First-principles data

Q: What does HSE06 ΔSCF on r2SCAN+rVV10 geometries give for a surface Ga atom (bonded to 4 O, and to F of the adsorbate; 1.5 Å below the adsorbate-free surface's top heavy atom) beside reacted F2 (split into F (on Ga and Zn) and F (on Ga)) on a-InGaZnO$_4$ (6.9 OH/nm²) (coverage 0.86 per nm²) (remark: its lab check passed, but had no case like this; one small patch, and a learned potential made the glass; the surface is metastable, as it has a lower form; other products may be lower)?
A: The Ga 2p3/2 binding energy shift relative to the substrate peak is 0.94 eV.